Simulation summary

orthorhombic Mg3MnO4 (space group Pmmm), nitrogen on the oxygen site (site 1 of 3), substituted fraction x = 1/16 / PBEsol (remark: doubtful) / total spin magnetic moment of the cell 0.003 μ_B / largest local magnetic moment (spin contribution) 4.243 μ_B
In5GaP2Sb4 (space group Pmm2), Cd substituting for In (site 4 of 5), 1 in 10 / r2SCAN (remark: doubtful) / total spin magnetic moment of the cell 0.112 μ_B / largest local magnetic moment (spin contribution) 0.027 μ_B
monoclinic InAl5As6 (space group C2), neutral vacancy on the arsenic sublattice (next to 4 Al), supercell size: 48 atoms / LDA / total spin magnetic moment of the cell 0.934 μ_B / largest local magnetic moment (spin contribution) 0.045 μ_B
chalcopyrite MgGeAs2, chlorine on the arsenic site, substituted fraction x = 1/16 / r2SCAN / total spin magnetic moment of the cell 2.001 μ_B / largest local magnetic moment (spin contribution) 0.256 μ_B
rhombohedral PdCuF6 (space group R-3), gold on the copper site, substituted fraction x = 1/4 / HSE06 / total spin magnetic moment of the cell 1.952 μ_B / largest local magnetic moment (spin contribution) 0.855 μ_B
LiNbO3-type ZnSnO3 (space group R3c), sodium on the tin site, 25% Na substitution / LDA / total spin magnetic moment of the cell 3 μ_B / largest local magnetic moment (spin contribution) 0.389 μ_B
pyrochlore-type In2Si2O7, iron on the indium site, substituted fraction x = 1/8 / r2SCAN+rVV10 / total spin magnetic moment of the cell 5 μ_B / largest local magnetic moment (spin contribution) 3.971 μ_B
Ba3Y2MoO9 (space group P-3m1), neutral O vacancy (6-fold site), 30-atom cell / PBEsol / total spin magnetic moment of the cell 2 μ_B / largest local magnetic moment (spin contribution) 0.386 μ_B
low cristobalite (SiO2), zinc on the silicon site, substituted fraction x = 1/8 / PBEsol / total spin magnetic moment of the cell 2 μ_B / largest local magnetic moment (spin contribution) 0.293 μ_B
rhombohedral LaFe3B4O12 (space group R32), sulfur on the oxygen site (site 3 of 3), 8.33% S substitution / optB88-vdW (remark: not the ground state) / total spin magnetic moment of the cell 15 μ_B / largest local magnetic moment (spin contribution) 4.078 μ_B
KO2Cl (space group Cmcm), Se substituting for Cl, 1 in 8 / r2SCAN+D3(BJ)-ATM / total spin magnetic moment of the cell 1 μ_B
TlCuHfSe3 (space group Cmcm), Cd substituting for Tl, 25% Cd / WC (remark: doubtful) / total spin magnetic moment of the cell 0.344 μ_B / largest local magnetic moment (spin contribution) 0.045 μ_B
monoclinic Al2PN (space group Cm), oxygen on the phosphorus site (site 1 of 2), substituted fraction x = 1/9 / PBEsol (remark: doubtful: the cell isn't fully relaxed) / total spin magnetic moment of the cell 0.710 μ_B / largest local magnetic moment (spin contribution) 0.066 μ_B
KTaO3 (space group Pm-3m), Ga substituting for Ta, 1 in 8 / WC (remark: doubtful: the moment doesn't fit the electron count, so bands are partly filled on this k-mesh) / total spin magnetic moment of the cell 1.344 μ_B / largest local magnetic moment (spin contribution) 0.112 μ_B
NbCo4Cu (space group F-43m), neutral Cu vacancy, 24-atom cell / r2SCAN (remark: doubtful) / total spin magnetic moment of the cell 21.85 μ_B
RbAg3Br6 (space group P1), neutral Br vacancy (site 1 of 6), 30-atom cell / r2SCANh (remark: doubtful) / total spin magnetic moment of the cell 0.500 μ_B / largest local magnetic moment (spin contribution) 0.131 μ_B
monoclinic In4TeSe2S (space group Pm), lead on the indium site (site 4 of 8), substituted fraction x = 1/16 / LDA (remark: doubtful: the moment doesn't fit the electron count, so bands are partly filled on this k-mesh) / total spin magnetic moment of the cell 0.630 μ_B / largest local magnetic moment (spin contribution) 0.082 μ_B
rhombohedral MgLa2SiO6 (space group R-3), gallium on the silicon site, substituted fraction x = 1/4 / r2SCAN+rVV10 / total spin magnetic moment of the cell 0.967 μ_B / largest local magnetic moment (spin contribution) 0.047 μ_B
D022 VPd3, lithium on the palladium site (site 2 of 2), substituted fraction x = 1/24 / r2SCAN (remark: doubtful) / total spin magnetic moment of the cell 10.96 μ_B
orthorhombic AgC2N3 (space group Pnma), tellurium on the silver site, substituted fraction x = 1/8 / r2SCAN (remark: doubtful) / total spin magnetic moment of the cell 1 μ_B
baddeleyite-type TiO2, manganese on the titanium site, substituted fraction x = 1/8 / r2SCAN / total spin magnetic moment of the cell 3 μ_B / largest local magnetic moment (spin contribution) 2.606 μ_B
alpha-WO3 (space group P4/ncc), ruthenium on the tungsten site, substituted fraction x = 1/8 / PBEsol (remark: doubtful: the moment doesn't fit the electron count, so bands are partly filled on this k-mesh) / total spin magnetic moment of the cell 1.333 μ_B / largest local magnetic moment (spin contribution) 0.508 μ_B
orthorhombic SrCaSn2O6 (space group Pmn2_1), sodium on the calcium site, substituted fraction x = 1/4 / r2SCAN (remark: doubtful) / total spin magnetic moment of the cell 0.230 μ_B / largest local magnetic moment (spin contribution) 0.021 μ_B
LiNbO3-type ZnGeO3 (space group R3c), rhodium on the germanium site, 12.5% Rh substitution / r2SCAN+D3(BJ) / total spin magnetic moment of the cell 1 μ_B / largest local magnetic moment (spin contribution) 0.543 μ_B